{"compound": "CuAu-ordered Al0.5In0.5As", "system": "+2.4% biaxial strain in the (001) plane", "method": "DFT-PBE", "atomic volume [A^3/atom]": 27.2}
{"compound": "Hf4TiC5", "space_group": "Immm", "system": "-1.6% biaxial strain in the (100) plane", "method": "DFT-r2SCAN", "atomic volume [A^3/atom]": 11.7}